DFT results

Na1 O4 Pt3 (Pm3̄n), r2SCAN-optimized geometry / LAK + Boltzmann transport with a constant mean free path (remark: not checked against measurements) / orbital magnetoresistance with the field perpendicular to the current (three-axis average, field × mean free path = 100 T nm) 1.4 % / orbital magnetoresistance with the field perpendicular to the current (three-axis average, field × mean free path = 1000 T nm) 32 % / relative resistivity change from orbital motion in a longitudinal magnetic field, averaged over three axes at Bℓ = 100 T nm 0.15 % / relative resistivity change from orbital motion in a longitudinal magnetic field, averaged over three axes at Bℓ = 1000 T nm 1.6 %